{"formula": "La-doped polar orthorhombic HfO2 (Pca2₁) with La on 6.25% of cation sites and charge-compensating vacancies on 1.56% of O sites", "case": "epitaxially strained to the (111) plane of the polar phase at +3% biaxial strain, in its own lowest-energy orientation, single Hf30La2O63 SQS", "xc": "r²SCAN+rVV10", "average volume per cation [Å^3]": 34.94, "average in-plane stress (positive = tensile, negative = compressive) [GPa]": 8.0}